DFT results

| Formula | Space group | System | Functional | Result |
|---|---|---|---|---|
| Cu5Si2 | Cmcm, no. 63 | - | r²SCAN+rVV10 | ΔEf 0.04 eV per atom |
| Sr3Ga2P4 | C2/c | temperature: 600, bands: hse06, carriers: electrons, doping: 19 | strained cells' stresses (r²SCAN+U) | longitudinal elastic modulus (AMSET input) 96 GPa |
| Ba2Zn3As2O2 | I4/mmm | (105) surface | DFT (r2SCAN) | ionization potential (IP) 3.38 eV |
| ε-TaN (21-30) | P-62m, no. 189 | - | DFT (r2SCAN) | E_surf 3.07 J/m^2 |